At the RPBE level, the C54 TiSi2 (131) twin boundary with interstitial carbon (1.37 nm⁻² solute, setting a < b < c) (remark: not checked against measurements) shows a segregation energy from the same sort of site in bulk TiSi2 (negative if bound) at the most stable site of -1.25 eV.